Simulation summary

| crystal | symmetry | method | result |
|---|---|---|---|
| La$_{6}$Co$_{3}$Te | P2$_{1}$/m, No. 11 | r2SCAN meta-GGA | average La Bader charge 1.02 e; average Co Bader charge -1.59 e; average Te Bader charge -1.36 e |
| CsMgBiPo3 | P21/m | r²SCAN+rVV10 | average Cs Bader charge 0.76 e; average Mg Bader charge 1.56 e; average Bi Bader charge 0.66 e; average Po Bader charge -0.99 e |
| SrCaZn$_{2}$In$_{2}$ | P$\bar{3}$m1, No. 164 | r2SCAN meta-GGA | average Sr Bader charge 1.37 e; average Ca Bader charge 1.32 e; average Zn Bader charge -0.57 e; average In Bader charge -0.78 e |
| BaPt2P3 | P21/c | r2SCAN meta-GGA | average Ba Bader charge 1.45 e; average Pt Bader charge -0.46 e; average P Bader charge -0.18 e |